Simulation summary

HSE06 run on beta-N4Si3, vacancy–Mg complex (V_N–Mg_Si), charge -2, spin 1/2, on the N site with 3 Si at a mean 1.73 Å, about Cs symmetry, nucleus: N with 2 Si at 1.66 Å and 1 Mg at 2.00 Å, 3.05 Å from the atom with the most spin finished: smallest-magnitude principal value of the ¹⁴N hyperfine tensor = 6.02 MHz, ¹⁴N A-tensor eigenvalue of intermediate magnitude = 6.08 MHz, largest-magnitude principal value of the ¹⁴N hyperfine tensor = 8.25 MHz, part of the ¹⁴N hyperfine constant a_iso due to core-electron spin polarization = -0.48 MHz
HSE06 run on GaN, vacancy–Fe complex (V_N–Fe_Ga), charge +3, spin 5/2, about C3v symmetry, nucleus: N with 4 Ga at 1.99 to 2.08 Å and 1 Fe at 2.33 Å, 2.33 Å from the atom with the most spin finished: smallest-magnitude principal value of the ¹⁴N hyperfine tensor = 4.16 MHz, ¹⁴N A-tensor eigenvalue of intermediate magnitude = 4.16 MHz, largest-magnitude principal value of the ¹⁴N hyperfine tensor = 7.48 MHz, part of the ¹⁴N hyperfine constant a_iso due to core-electron spin polarization = -1.22 MHz